Q: What does r2SCAN+rVV10 give for W substituting for Ti at the head-to-tail 90° (101) domain wall in tetragonal PbTiO₃ (q = +2, defect site (0.5, 0.5, 0.5) in the nonpolar parent cell, 89 Å² of wall per defect)?
A: The shortest bond distance around W at the energetically preferred domain-wall site is 1.78 Å, the W Bader charge at the energetically favored wall site is 3.10 e, the smallest W bond length, lower-energy domain is 1.78 Å and the Bader charge on W in the energetically favored domain is 3.10 e.

Q: What does rev-vdW-DF2//r2SCAN+rVV10 give for hexafluoroacetylacetone (enol) adsorbed on Si(100)-(2×1), with one F on each dimer atom (molecular adsorption, coverage 0.85 nm⁻²) (remark: not checked against measurements; at best metastable, as a reacted form is lower in r2SCAN+rVV10)?
A: The Ead (negative values indicate attraction to the surface) is -0.40 eV.

Q: What does r2SCAN+rVV10 give for the tetragonal (P42/nmc) phase of HfO₂ doped with Be on 3.12% of cation sites, with 1.56% of the O sites vacant for charge compensation (on a (111) polar-phase template at -2% epitaxial strain, in its own energetically favored orientation, one Hf₃₁BeO₆₃ quasirandom configuration) (remark: not checked against measurements; the tetragonal cell is distorted, and is tetragonal only on average)?
A: The average high-frequency dielectric constant ε∞ is 4.67.

Task: estimate the r2SCAN with HSE06 band edges result for La on In's site in InAl3As4 in P-43m (an ordered alloy, in the growth that favours it most, with chemical potentials relative to the elements of -3.61 eV for La and -0.74 eV for In) (remark: the defect may not keep this charge in a larger cell; not checked against measurements).
Answer: defect formation energy of the -1 charge state for EF at the valence band edge 5.13 eV

Task: estimate the harmonic transition-state theory on RPBE//rev-vdW-DF2 result for the reaction H2* → 2 H* on Si-terminated NiSi2(111) precovered with 7.8 Cl per nm² (1.15 nm² cell) (remark: a stray imaginary mode, so a lower structure may lie near; DFT didn't follow the whole path).
Answer: decadic logarithm of the forward rate coefficient in s⁻¹ at 200 °C -4.5, decadic logarithm of the forward rate coefficient in s⁻¹ at 300 °C -1.8, decadic logarithm of the forward rate coefficient in s⁻¹ at 400 °C 0.1, 300 °C reverse rate constant per site at unit coverages, log10(k/s⁻¹) 6.7 and base-10 logarithm of the reaction probability per incident gas molecule at 300 °C, if not blocked by the layer -13.7

Task: estimate the r2SCAN meta-GGA result for the Mg–S complex (Mg_Ga–S_O) in beta-gallia in C2/m, no. 12 (global-minimum configuration found for each charge state) (remark: not checked against measurements).
Answer: lowest eigenvalue of the elastic dipole tensor in charge state +1, with the Fermi level at the VBM (positive for lattice expansion) 5.7 eV, elastic dipole P_mid (intermediate eigenvalue, positive for outward expansion of the crystal), charge +1, EF = VBM 17.5 eV and largest principal value of the elastic dipole tensor in charge state +1 with the Fermi level at the VBM (positive for lattice expansion) 20.8 eV

Task: estimate the PBEsol on rescaled r2SCAN geometries result for C migration by the interstitial mechanism in NbN in P-6m2 (at rest C takes a site of N and pushes that atom out) (remark: not checked against measurements).
Answer: energy barrier to diffusion parallel to the (001) plane uncorrected for zero-point vibrations 1.89 eV and energy barrier to diffusion parallel to the (001) plane with zero-point vibrational energy from r2SCAN 1.83 eV

Q: What does optB86b-vdW give for a bilayer of GaSe-type Ga2SSe (Se-Ga-Ga-S from the bottom) on GaS in AbbA BaaB stacking (stacking sequence read from the bottom up, capital letters denote anions, lattice-matched by strain) (remark: not checked against measurements)?
A: The valence-band maximum (VBM) vs. vacuum above the slab is -6.178 eV and the conduction band edge Ec relative to the vacuum level on the upper side is -4.342 eV.

Q: What does HISS give for an Al-for-Ge substitution at the (Ge2O)≡Ge• dangling-bond site near GeO₂ on Ge(001) (0.8 Å on the germanium side of interface no. 1) (remark: one site in one model; the defect moves or rebonds away from this site; the same calculation in HSE06 missed its lab check)?
A: The thermodynamic transition level ε(-1/-2) relative to the Ge valence band maximum is 0.19 eV.

Q: What does PBEsol ΔSCF on r2SCAN+rVV10 geometries give for a C atom (in C6H15O3Si; bonded to 2 H, O and C; C-O 1.49 Å, C-C 1.50 Å) of reacted Si(OEt)4 (split into C6H15O3Si (on Hf and O) and C2H5O (on Hf)) on bare m-HfO₂(001) surface (adsorbed at a surface density of 0.95 × 10¹⁴ per cm²) (remark: not checked against measurements; the surface is metastable, as it has a lower form; other products may be lower)?
A: The core-level C 1s binding-energy shift relative to C bonded to 2 H, O and C in gaseous Si(OEt)4 is 0.83 eV.

Task: estimate the ωB97M-V//r2SCAN+rVV10 result for the reaction Al* + pyridine(g) → Al(py)* (py = pyridine) at a top Al atom (originally bonded to 5 F) on amorphous AlF3 (1.39 nm² cell) (remark: not checked against measurements; one site of one small amorphous model).
Answer: ΔE of ligand uptake -1.31 eV

Task: estimate the DFT (PBEsol) result for Ni substituting for Si at the coincidence interface of Si-terminated CoSi2(111) with β-Si3N4(0001) (one solute atom per 0.49 nm², matched at 4:1 surface cells, rotated by 0°, Si3N4 strained by -1.2% and -1.2%) (remark: not checked against measurements; an idealized interface, with no sites tried inside the Si3N4; depends on the coverage, as the cell is narrow).
Answer: minimum segregation energy over all sites, relative to a substitutional site in bulk CoSi₂ (negative if bound) -0.33 eV

Q: What does r2SCAN+rVV10//rev-vdW-DF2 give for dissociation of adsorbed O₂ into 2 adsorbed O on Rh(111) precovered with 1.3 hexafluoroacetylacetonate per nm² (1.57 nm² cell, hfac: hexafluoroacetylacetonate) (remark: the same calculation in rev-vdW-DF2 missed its lab check on clean surfaces' barriers; any barrier to entering the layer is left out; the slab's lower magnetic state isn't used)?
A: The ETS − E(gas-phase reactant) is -1.51 eV.

Q: What does r2SCAN meta-GGA give for hexagonal InP (indium(III) phosphide) in P6₃mc, no. 186 (wurtzite-type crystal structure)?
A: The unit-cell parameter a is 4.168 Å and the c-axis lattice parameter is 6.845 Å.

Task: estimate the r2SCAN meta-GGA result for an O atom (bonded to 2 Ga and 1 Zn; 3.11 Å from the defect) at an O vacancy holding one H (charge +1; as H on metal; the missing O was bonded to 1 Ga and 2 Zn; nearest metals Zn at 2.0 Å, Ga at 2.1 Å, Zn at 2.3 Å, Ga at 2.9 Å and Ga at 3.2 Å) in amorphous Ga-Zn-O with Ga:Zn = 1:1 (remark: not checked against measurements; a learned potential made the glass; without the cell's charged background, about 0.2 eV higher per unit of positive charge; with the core hole its sign may differ).
Answer: O 1s XPS binding energy shift (initial-state approximation) referenced to the mean of all O sites in the defect-free film 0.15 eV and change in the atom's initial-state O 1s binding energy on introducing the defect -0.04 eV

Task: estimate the r2SCAN molecular dynamics result for the Mo knock-on in MoS₂ (molybdenum(IV) sulfide) (2H structure, 6-fold S coordination, 150 atoms per simulation cell, 0 K, r2SCAN+rVV10 lattice, initial velocity ≈3° from [1̄010] and 38° from one of the atom's outgoing bond vectors, along a line missing the S 1.9 Å ahead by 1.5 Å) (remark: not checked against measurements; run without spin, though a magnetic state lies lower).
Answer: E_stored (relaxed defects, E_PKA = 42.8 eV) 9.20 eV

Q: What does PBE0-D3(BJ)//ωB97X-D3(BJ) give for the gas-phase dissociative ionization e⁻ + NbCl5(NCMe) → NbCl5⁺ + MeCN + 2 e⁻ (NCMe: acetonitrile) (remark: not checked against measurements)?
A: The thermochemical threshold at 0 K is 10.78 eV.

Task: estimate the r2SCAN meta-GGA result for the Cl–vacancy complex (Cl_Se–V_Zn) in ZnSe (zinc(II) selenide) (charge -1, atom: Zn with 3 Se at 2.43 to 2.44 Å and 1 Cl at 2.48 Å, 2.5 Å from the defect).
Answer: Zn Bader charge q (ground state) 0.86 e and Δq_Bader(Zn) relative to the pristine bulk 0.06 e

Q: What does optB88-vdW//rev-vdW-DF2 give for MoOCl4 adsorbed on Mo(321) precovered with 10.8 NH per nm² (1.11 nm² cell) (remark: the same calculation in rev-vdW-DF2 missed its lab check on clean surfaces; the layer rearranges into a higher form than its reference, and a lower one may exist; a pose with a barely broken bond is lower; an adsorbed state may be short-lived)?
A: The adsorption energy, with more negative values meaning stronger binding is -3.84 eV.

Q: What does ωB97M-V//r2SCAN+rVV10 give for the ligand transfer F* + TiCl4 → Cl* + TiFCl3, which hands Cl to a top Ga atom (originally bonded to 5 F) on GaF₃(011̄2) at its fivefold site (2.01 nm² surface cell) (remark: not checked against measurements)?
A: The lowest bound-state energy found, referenced to the separated reactants is -2.11 eV.

Q: What does ωB97X-D3(BJ) give for the pre-reaction complex of the gas-phase ligand exchange GaF₃ + SiCl₄ → GaClF₂ + SiCl₃F (calculated as a singlet)?
A: The scissile Ga–F bond distance is 1.75 Å, the Mayer bond index of the Ga-F bond that the reaction cleaves is 0.97, the scissile Si–Cl bond distance is 2.09 Å, the Mayer bond index of the Si-Cl bond that the reaction cleaves is 1.02, the gallium–chlorine distance for the bond that the reaction forms is 2.50 Å and the gallium-chlorine bond order from Mayer analysis for the bond that the reaction forms is 0.32.

Q: What does r2SCAN+rVV10 give for the band of the C-O stretch of CO bonded to Ru (one mode per cell) at the reacting site after the step CoCp(CO)2 → Co(C5H5)(CO)* + CO* on pristine Ru(0001) (cell area 1.0 nm²) (remark: the product may have lower forms)?
A: The mean internuclear distance r of the bonds taking part in the stretch is 1.158 Å and the longitudinal Cartesian force constant between the bonded atoms is 93.4 eV/Å².

Q: What does HSE06 on r2SCAN+rVV10 geometries give for layered hexagonal Al₀.₇₅Sc₀.₂₅N alloyed with Ca and Hf (4.17% and 4.17% of the cation sublattice, respectively), flat layers imposed (no applied stress, one SQS realization with cell contents Al₃₂Sc₁₂Hf₂Ca₂N₄₈) (remark: this method missed its lab check)?
A: The computed VBM–CBM gap (counting any defect levels) is 2.88 eV.

Task: estimate the HSE06 hybrid DFT result for the Be–Be complex (Be_Ga–Be_Ga) in GaN (gallium(III) nitride) (charge -1, spin 1/2, about Cs symmetry, nucleus: Ga with 4 N at 1.93 to 1.96 Å, 1.94 Å from the atom with the most spin, mean of 2 alike).
Answer: nuclear quadrupole coupling constant (NQCC) of gallium-69 11.0 MHz, asymmetry of the EFG tensor 0.75, Voronoi spin population of the atom -0.004 electrons, site-projected net spin of s character (PAW sphere) -0.006 electrons, l = 1 component of the spin population in the atom's PAW sphere -0.011 electrons and d contribution to the site's PAW-sphere spin magnetisation 0.009 electrons

Q: What does G0W0@ωB97X-D3(BJ)//ωB97X-D3(BJ) give for gaseous InF2(NH2) (name: amidodifluoroindium) (remark: not checked against measurements)?
A: The binding energy of the occupied level numbered 8 from the HOMO, degenerate sets counted once is 25.4 eV, the binding energy of the occupied level numbered 9 from the HOMO, degenerate sets counted once is 26.0 eV, the binding energy of the occupied level numbered 10 from the HOMO, degenerate sets counted once is 27.6 eV and the binding energy of the occupied level numbered 11 from the HOMO, degenerate sets counted once is 35.0 eV.

Task: estimate the optB88-vdW//rev-vdW-DF2 result for the reaction Ni(Me-amd)2* → Ni(CH3NC(CH3)NCH2)(Me-amd)* + H* on Ni/Si-terminated NiSi(111) precovered with 5.2 Cl per nm² (1.54 nm² cell, Me-amd: N,N'-dimethylacetamidinate) (remark: the same calculation in rev-vdW-DF2 missed its lab check on clean surfaces' barriers; the layer rearranges into a higher form than its reference, and a lower one may exist; the search may have missed a lower arrangement of the layer).
Answer: energy barrier for the surface reaction from the adsorbed initial state 1.18 eV, ETS − E(gas-phase reactant) -2.86 eV and transition-state energy relative to that on the clean surface, both referenced to the gas phase 0.68 eV

Q: What does HSE06 hybrid DFT give for Ge on C's site next to a vacancy of C in C in Fd-3m (charge -1, spin 1/2, about C2h symmetry, nucleus: C with 4 C at 1.52 to 1.56 Å, 1.52 Å from the atom with the most spin, mean of 4 alike)?
A: The A(¹³C) principal value (smallest in magnitude) is -4.30 MHz, the intermediate-magnitude principal value of the ¹³C hyperfine tensor is -8.54 MHz, the largest-magnitude principal component of the carbon-13 HFC tensor is -9.40 MHz and the part of the ¹³C hyperfine constant a_iso due to core-electron spin polarization is -0.81 MHz.

Task: estimate the optB86b-vdW on r2SCAN geometries result for K diffusion via vacancies in tetragonal Nb₄N₃ in I4/mmm, no. 139 (substituting for Nb, as a complex with a vacant Nb site) (remark: not checked against measurements; the host rearranges differently round the pair and the lone vacancy).
Answer: solute–vacancy binding enthalpy at 0 K (positive when the pair is bound) 0.24 eV

Task: estimate the PBE0-D3(BJ)//ωB97X-D3(BJ) result for the protonolysis reaction MoF₆(g) + HBr(g) → MoBrF₅(g) + HF(g) (remark: the same calculation in ωB97M-V missed its lab check on transition metals' reaction enthalpies).
Answer: ΔrH(298 K) 22.6 kJ mol⁻¹

Task: estimate the rev-vdW-DF2 result for the band of the C-C stretch of CH bonded to two C and Ru (mixed with the bend of CH bonded to two C and Ru; scissor of CH2 bonded to C and Ru; one mode per cell) at the reacting site after the step O-H* + Ru(EtCp)(dmpd) → O-Ru(dmpd)* + EtCpH (dmpd = 2,4-dimethylpentadienyl) on α-cristobalite SiO2(101) with 4.9 single silanols per nm² (1.6 nm² cell) (remark: the product may have lower forms).
Answer: mean internuclear distance r of the bonds taking part in the stretch 1.435 Å

Q: What does r2SCAN+rVV10 give for the etch step *Al + *OH + HI(g) → *Al-I + H2O(g) (HI turning OH into H2O) on hydroxylated α-Al₂O₃(0001) (5.1 nm⁻² terminal OH, 5.1 nm⁻² bridging OH) (1.37 nm² surface cell)?
A: The change in outward dipole moment per cell after the reaction step and removal of any gaseous product, relative to the surface before the step is -0.17 e Å.

Q: What does DFT-LDA give for Eu-doped polar orthorhombic Hf₀.₅Zr₀.₅O₂ (Pca2₁) with Eu on 12.5% of cation sites and charge-compensating vacancies on 3.12% of O sites (stress-free, one Hf₁₄Zr₁₄Eu₄O₆₂ SQS, monodomain, 1 = long axis, 3 = polarization direction with fluorite as the nonpolar reference) (remark: not checked against measurements)?
A: The C44 is 70 GPa, the C55 is 67 GPa and the C66 is 97 GPa.